Simulation summary

Crystal	Symmetry	System	Method	Remark	Result
SiSe2 (silicon diselenide)	P21/c	B substitutional on Si, at (0.36, 0.2, 0.36) on a 4e lattice site	DD-RSH-CAM	-	(1+/0) charge transition level above the VBM 0.78 eV; (1+/0) charge transition level below the CBM 3.08 eV; (0/1-) charge transition level above the VBM 1.22 eV; (0/1-) charge transition level below the CBM 2.64 eV
La3SbO3	C2/m	Te on Sb's site	HSE06	-	(1+/0) charge transition level above the VBM 0.75 eV; (1+/0) charge transition level below the CBM 0.55 eV; (0/1-) charge transition level above the VBM 0.95 eV; (0/1-) charge transition level below the CBM 0.35 eV
ABW-type RbAlSiO4	-	Al-on-Si antisite defect	r2SCAN with HSE06 band edges	further charges may be stable	(0/1-) charge transition level above the VBM 2.38 eV; (0/1-) charge transition level below the CBM 3.87 eV
BiInO3 (bismuth indate)	Pna21	Bi-on-In antisite defect	DD-RSH-CAM	further charges may be stable	(2+/0) charge transition level above the VBM 1.71 eV; (2+/0) charge transition level below the CBM 3.09 eV